Computed values

HfTaNbC3 in P3m1, trigonal, neutral Hf-on-Nb antisite defect (Hf_{Nb}), 24-atom simulation cell
functional: r2SCAN
electronic DOS in a window of about ±0.4 eV centered on the Fermi energy: 0.262 states/eV per atom

Cd2HgSTe2 in Imm2, orthorhombic
functional: r2SCAN
electron band mass: 0.06 m₀

Li3Al2 in R-3m, Fe substituting for Al, under +1% of biaxial strain in the (0001) plane ({111} on the underlying cubic axes), 1 in 14
functional: PBEsol
length of lattice vector a: 4.486 Å
unit-cell edge length c: 14.01 Å
average bond length at the dopant site (14 nearest neighbors): 2.879 Å
atomic volume change ΔΩ/Ω_0: -0.572 %

ZnSe in P4/nmm, sheet, 2 layers
functional: HSE06@PBE
electron affinity: 3.42 eV
experimental value: ZnSe (F-43m): electron affinity = 4.09 eV (approximate value)

HfZr2N3 in P-3m1, trigonal
functional: PBEsol
remark: without LO-TO splitting
highest optical phonon frequency at Γ: 531 cm-1

BaNi2As2 (001) surface in C2/m, monoclinic, d_slab = 7.8 Å
functional: PBE
electronic DOS in a window of about ±0.2 eV centered on the Fermi energy: 0.548 states/eV per atom

Ga3As2Sb in Cc, (010) surface, 10.7 Å film
functional: HSE06@PBE
calculated minimum direct band gap: 1.398 eV

Li3Au in Fm-3m, cubic, Mg-for-Li substitution (Mg_{Li}) (next to 8 Li), substituted fraction x = 1/24
functional: PBEsol
electronic DOS in a window of about ±0.4 eV centered on the Fermi energy: 0.344 states/eV per atom

Pt2Pd4GeSi2 in Amm2, (110) surface, 5.2 Å film
functional: PBEsol
electronic DOS in a window of about ±0.2 eV centered on the Fermi energy: 0.446 states/eV per atom

VTaO4 in Pmn21, orthorhombic
functional: SevenNet-l3i5 (machine-learned potential)
bulk modulus: 167 GPa

LuF3 in P-3m1
functional: PET-MAD-S 1.6 (machine-learned potential)
mean atomic volume: 13.7 A^3/atom

Sb2SSeTe in R3m
functional: r²SCAN+D3(BJ)
length of lattice vector a: 4.065 Å
unit-cell edge length c: 29.05 Å
crystal density: 5.778 g/cc
average nearest-neighbour interatomic distance: 2.821 Å
mean layer spacing: 9.684 Å